r2SCAN+rVV10 with HSE06 band edges run on Fm-3m BaTe(100) on R-3m SrZrN2(10-14) finished: VBM of BaTe relative to SrZrN2 = -0.373 eV, CBM of BaTe relative to SrZrN2 = 0.524 eV
r2SCAN+rVV10 with HSE06 band edges run on RbI(100) [Fm-3m] grown on CsPbBr3(010) [Pnma] finished: VBM of RbI relative to CsPbBr3 = -0.746 eV, CBM of RbI relative to CsPbBr3 = 2.19 eV
r2SCAN+rVV10 with HSE06 band edges run on F-43m AlP(110) on P63/mmc WSe2(0001) finished: VBM of AlP relative to WSe2 = -1.30 eV, CBM of AlP relative to WSe2 = -0.451 eV
r2SCAN+rVV10 with HSE06 band edges run on MgSiN2(100) [Pna2_1] grown on SrAu2O4(100) [I4_1/a] finished: VBM of MgSiN2 relative to SrAu2O4 = 1.25 eV, CBM of MgSiN2 relative to SrAu2O4 = 3.71 eV
r2SCAN+rVV10 with HSE06 band edges run on GaN(10-10) [P6_3mc] grown on Na2PtO2(011) [Immm] finished: VBM of GaN relative to Na2PtO2 = 0.338 eV, CBM of GaN relative to Na2PtO2 = 0.349 eV
r2SCAN+rVV10 with HSE06 band edges run on F-43m GaAs(111)B on P21/m Zn3Mo2O9(001) finished: VBM of GaAs relative to Zn3Mo2O9 = 3.52 eV, CBM of GaAs relative to Zn3Mo2O9 = 0.419 eV
r2SCAN+rVV10 with HSE06 band edges run on BeO(10-10) [P6_3mc] grown on CaGa4O7(20-1) [C2/c], coincidence cell 2 finished: VBM of BeO relative to CaGa4O7 = -0.845 eV, CBM of BeO relative to CaGa4O7 = 4.27 eV
r2SCAN+rVV10 with HSE06 band edges run on Ge(111) [Fd-3m] grown on RuSi(100) [P2_13] finished: VBM of Ge relative to RuSi = 0.0941 eV, CBM of Ge relative to RuSi = 0.0687 eV
r2SCAN+rVV10 with HSE06 band edges run on Li2S(110) [Fm-3m] grown on GaN(110) [F-43m] finished: VBM of Li2S relative to GaN = -0.0574 eV, CBM of Li2S relative to GaN = 1.26 eV
r2SCAN+rVV10 with HSE06 band edges run on NiSi3P4(102) [I-42m] grown on ZrO2(110) [Pca2_1] finished: VBM of NiSi3P4 relative to ZrO2 = 4.21 eV, CBM of NiSi3P4 relative to ZrO2 = -0.379 eV
r2SCAN+rVV10 with HSE06 band edges run on ZnO(11-20) [P6_3mc] grown on ZrS3(001) [P2_1/m] finished: VBM of ZnO relative to ZrS3 = 0.253 eV, CBM of ZnO relative to ZrS3 = 0.808 eV
r2SCAN+rVV10 with HSE06 band edges run on F-43m ZnS(110) on Pm-3m SrTiO3(100), fit 3 finished: VBM of ZnS relative to SrTiO3 = 1.69 eV, CBM of ZnS relative to SrTiO3 = 1.76 eV
r2SCAN+rVV10 with HSE06 band edges run on V2Se9(110) [C2/c] grown on SnF4(001) [I4/mmm] finished: VBM of V2Se9 relative to SnF4 = 4.34 eV, CBM of V2Se9 relative to SnF4 = 0.333 eV
r2SCAN+rVV10 with HSE06 band edges run on Pca21 Bi2MoO6(110) on Cmce Bi2TeO6(110) finished: VBM of Bi2MoO6 relative to Bi2TeO6 = 0.0998 eV, CBM of Bi2MoO6 relative to Bi2TeO6 = 0.179 eV
r2SCAN+rVV10 with HSE06 band edges run on ZnCl2(110) [Pna2_1] grown on SrMg2As2(0001) [P-3m1], coincidence cell 2 finished: VBM of ZnCl2 relative to SrMg2As2 = -3.71 eV, CBM of ZnCl2 relative to SrMg2As2 = -0.00317 eV
r2SCAN+rVV10 with HSE06 band edges run on Fd-3m La2Hf2O7(110) on I4/mmm Ba2ZrS4(110) finished: VBM of La2Hf2O7 relative to Ba2ZrS4 = -1.40 eV, CBM of La2Hf2O7 relative to Ba2ZrS4 = 3.14 eV